| Crystal | Space group | System | Functional | Remark | Result |
|---|---|---|---|---|---|
| Mg2Pd3Sn2 | R3m | neutral Sn vacancy (11-fold site), 28-atom cell | r2SCAN | - | density of states within about 0.4 eV of the Fermi level 0.313 states/eV per atom |
| CaMgAgGa | F-43m, cubic | cadmium substituting for silver, 1/8 substitution | r2SCAN | - | density of states within about 0.4 eV of the Fermi level 0.384 states/eV per atom |
| Ti₂PtPdGa₂ | P-6m2, hexagonal | - | HSE06 | - | density of states within about 0.4 eV of the Fermi level 0.452 states/eV per atom |
| Nb2GaC | R-3m | - | rMS-RPBEl | - | density of states within about 0.4 eV of the Fermi level 0.462 states/eV per atom |
| LaSc3Al8 | P3m1 | - | r2SCAN | - | density of states within about 0.4 eV of the Fermi level 0.538 states/eV per atom |
| V₂NbMoTe₈ | Pmm2, orthorhombic | neutral vanadium vacancy (site 2 of 2), 24 atoms per supercell | BEEF-vdW | - | density of states within about 0.4 eV of the Fermi level 0.631 states/eV per atom; spin polarisation near the Fermi level 16.43 %; largest spin moment on one atom 0.787 μB |
| Ni₃Cu₄ | I4/mmm, tetragonal | neutral copper vacancy (site 2 of 2), 35 atoms per supercell | OFR2 | - | density of states within about 0.4 eV of the Fermi level 0.931 states/eV per atom; largest spin moment on one atom 0.503 μB |
| D024 TiPt3 | P63/mmc | Lu substituting for Ti (site 2 of 2), 1 in 8 | PBEsol | - | density of states within about 0.4 eV of the Fermi level 0.472 states/eV per atom |
| Mg₃Au₂In | Pmc2₁, orthorhombic | - | r²SCAN+SOC | - | density of states within about 0.4 eV of the Fermi level 0.283 states/eV per atom |
| MnPdAl2 | P4/mmm | neutral Al-on-Mn antisite, 32-atom cell | MGGAC | - | density of states within about 0.4 eV of the Fermi level 0.334 states/eV per atom; spin polarisation near the Fermi level -6.69 %; net spin moment of the cell 21.5 μB; largest spin moment on one atom 3.360 μB |
| VPd₃ | Pm-3m, cubic | lead substituting for vanadium, 12.5% Pb-doped | r2SCAN | not the ground state | density of states within about 0.4 eV of the Fermi level 0.810 states/eV per atom; spin polarisation near the Fermi level 49.32 %; net spin moment of the cell 10.8 μB; largest spin moment on one atom 1.923 μB |
| Pd₃Sb₂S₂ | I2₁3, cubic | - | WC | - | density of states within about 0.4 eV of the Fermi level 0.287 states/eV per atom |
| CoPtZn₂ | P4/mmm, tetragonal | nickel substituting for zinc, 1/16 substitution | PBEsol | - | density of states within about 0.4 eV of the Fermi level 0.859 states/eV per atom; spin polarisation near the Fermi level -61.17 %; net spin moment of the cell 8.244 μB; largest spin moment on one atom 1.109 μB |
| AgCu₃In | P-1, triclinic | - | PBEsol | - | density of states within about 0.4 eV of the Fermi level 0.299 states/eV per atom |
| Nb₃Ir₅ | Amm2, orthorhombic | - | PBEsol | - | density of states within about 0.4 eV of the Fermi level 0.670 states/eV per atom; shear modulus (Hill average) 153.5 GPa; Young's modulus (Hill average) 394.1 GPa; highest zone-centre vibration of the computed cell 276.8 cm⁻¹; Poisson's ratio (Hill average) 0.284; longitudinal speed of sound in a polycrystal 5.465 km/s |
| In4BiSb3O8 | R-3m | - | r2SCAN | doubtful | density of states within about 0.4 eV of the Fermi level 0.155 states/eV per atom |
| AuInO₂ | R-3m, rhombohedral | - | PBEsol | - | density of states within about 0.4 eV of the Fermi level 0.191 states/eV per atom |
| ScHf₂B₆ | P-31m, trigonal | - | rMS-RPBEl | - | density of states within about 0.4 eV of the Fermi level 0.166 states/eV per atom |
| ordered CaMg₀.₅Zn₁.₅ | R-3m, rhombohedral | - | HSE06 | - | density of states within about 0.4 eV of the Fermi level 0.492 states/eV per atom |
| IrNi5 | Amm2 | neutral Ir vacancy, 36-atom cell | r²SCAN+rVV10 | - | density of states within about 0.4 eV of the Fermi level 1.258 states/eV per atom; spin polarisation near the Fermi level -64.98 %; net spin moment of the cell 26.71 μB; largest spin moment on one atom 0.897 μB |
| Ta₃W₃Mo₂ | Amm2, orthorhombic | - | HSE06 | - | density of states within about 0.4 eV of the Fermi level 0.524 states/eV per atom |
| Fe₃Ni₅ | Cmmm, orthorhombic | - | LAK | - | density of states within about 0.4 eV of the Fermi level 0.555 states/eV per atom; spin polarisation near the Fermi level -55.90 %; largest spin moment on one atom 3.085 μB |
| Mg6InAl | P4/mmm | - | PBEsol | - | density of states within about 0.4 eV of the Fermi level 0.415 states/eV per atom |
| K₂AgVCl₆ | P-3m1, trigonal | neutral silver on the potassium site, 30 atoms per supercell | r2SCAN | doubtful: the cells may be in different spin or electronic states, so their differences needn't come from the stated change | density of states within about 0.4 eV of the Fermi level 0.078 states/eV per atom; spin polarisation near the Fermi level 94.74 %; largest spin moment on one atom 1.830 μB |